First-principles data

formula & space group & functional & average volume per atom [Å^3/atom] \\
\hline
BaBiIn2Sb & R-3m, no. 166 & r²SCAN+rVV10 & 36.3 \\